Calculated properties

1. ZrGeTe3Se in Pmn21: r²SCAN+rVV10 in-plane m*$_{h}$,min 0.75 m_e, ratio of largest to smallest in-plane hole effective mass 1.1